Formula; Space group; System; Functional; Remark; Result; experiment
SrZn2As2; P-3m1, trigonal; -; r²SCAN; -; net magnetization 0.00 Bohr magnetons per atom; -
Th2TcAl3; R-3m, rhombohedral; -; r²SCAN; -; net magnetization 0.00 Bohr magnetons per atom; -
CaYbN; P3m1; -; r2SCAN+rVV10; -; formation energy per atom -1.06 eV per atom; -
NaSrSb; Pnma; -; a calculation of effective masses (r2SCAN on HSE06's structure, without spin-orbit coupling); -; "minimum eigenvalue of the hole effective-mass tensor 0.40 m_0; hole effective mass in the heaviest direction 1.59 m_0; energy separation to the next band at the valence band maximum 0.02 eV; minimum energy separation to the next conduction band for states near the CBM 0.00 eV; minimum energy spacing between the highest and second-highest valence bands near the band edge 0.00 eV; mean m* of the heavier charge carrier (r²SCAN) 0.67 m_0"; -
Ca3Rh2O6; C2/m; -; r²SCAN; -; formation energy per atom -2.15 eV per atom; -
TlCrSe2; R-3m, rhombohedral; -; r2SCAN+rVV10; -; theoretical bandgap 0.00 eV; -
Cr3Ti2CN4; R-3m, rhombohedral; -; r²SCAN; the magnetic order is undecided; net magnetization 0.00 Bohr magnetons per atom; -
Na3AlP2; Ibam, orthorhombic; -; r2SCAN+rVV10; -; "maximum stress-optic coefficient 18.7 per TPa; largest longitudinal-mode acousto-optic figure of merit 5.40 10⁻¹⁵ s³/kg; highest value of the Brillouin figure n⁷p²/(ρv) 158.5 10⁻⁹ m² s/kg"; -
Ga2SiAs2; Imm2, orthorhombic; temperature: 300, grain: 50; Boltzmann equation in r2SCAN; -; "average lattice thermal conductivity at room temperature from the Boltzmann transport equation with r2SCAN 27.01 W m-1 K-1; minimum over directions of the lattice thermal conductivity κl at room temperature from r2SCAN Boltzmann transport 22.86 W m-1 K-1; highest-to-lowest directional ratio of lattice thermal conductivity κl at room temperature obtained by solving the BTE with r2SCAN force constants 1.44; r2SCAN BTE mode-averaged phonon linewidth normalized by frequency at room temperature 0.4 %; off-diagonal share of the lattice thermal conductivity at room temperature from r2SCAN Boltzmann transport 1 %; r2SCAN lattice thermal conductivity at room temperature for a grain size of 50 nm 7.1 W m-1 K-1"; -
MoGeSi; P4/nmm, tetragonal; -; r²SCAN; -; V/N 15.0 Å³ per atom; -
NdNbO4 (neodymium orthoniobate); C2/c, monoclinic; -; r²SCAN; -; static dielectric constant κ 20.6; static permittivity = 19.6 (ceramic, at microwave frequency)
CsRbMg2H6; Fm-3m; -; r²SCAN; -; formation energy per atom -0.30 eV per atom; -
TlAsF4; P2_1/m, monoclinic; -; r²SCAN; -; formation energy per atom -2.15 eV per atom; -
Ca2Pd2In; C2/c, monoclinic; -; r2SCAN+rVV10; -; theoretical bandgap 0.00 eV; -
ScMg6AlB4; P-6m2, hexagonal; -; GGA-PBEsol; -; V/N 15.4 Å³ per atom; -
CsIO2F2; Cmcm; -; r2SCAN+rVV10; -; formation energy per atom -1.55 eV per atom; -